Computed values

SiMe3Cl adsorbed on Ru(0001), with a quarter layer of O in hcp hollows (2×2), coverage 0.99 per nm², intact by rev-vdW-DF2 (remark: at best metastable, as a reacted form is lower in r2SCAN+rVV10) => shortest bond from adsorbate Cl to surface Ru 2.55 Å